Si(GeH$_{3}$)(OH)$_{2}$-GeH$_{3}$ SiGe cluster at the second transition state of aqueous HO$_{2}$⁻ oxidation of its Si-Ge bond, 4 further explicit waters, etchant at 1 mol/L, multistep oxidation; at this point: Ge-O forms, Si-Ge breaks, O-O breaks and H transfer | ωB97M-V/SMD//B3LYP-D4 | Wiberg bond order (WBO) of the silicon–germanium bond to the leaving group 0.61 | q$_{IAO}$(central Si) 1.32 e | IAO partial charge of the leaving germanium atom 0.12 e